First-principles data

## VCr (No. 221)
DFT (PBEsol) results
density: 7.182 g/cm³
mean distance to the nearest neighbour: 2.491 Å
lattice constant a: 2.876 Å
mean distance from the Cr site to its 8 nearest neighbours: 2.491 Å

## TiSi$_{5}$N$_{8}$ (No. 166)
DFT (r2SCAN) results
hole mass (harmonic mean over directions): 0.595 m_e

## TiAs (P63/mmc), started as P63/mmc
DFT (r2SCAN) results
bulk modulus: 127 GPa

## Co$_{2}$PtNi (No. 123)
DFT (r2SCAN) results
magnetic moment: 1.30 μB/atom

## TiGeSi$_{2}$O$_{8}$ (No. 156)
DFT (PBEsol) results
remark: doubtful
hole mass (harmonic mean over directions): 1.904 m_e

## Cd3HgZn2Se6 (P3m1), +0.75% biaxial strain in the (0001) plane
Stillinger-Weber (force field) results
volume: 26.2 Å³/atom

## K$_{4}$HI$_{3}$ (No. 123)
DFT (PBEsol) results
formation energy: -1.21 eV/atom

## Hf3Ta3Al2C4 (P3m1)
rVV10 results
density of states within about 0.4 eV of the Fermi level: 0.296 states/eV per atom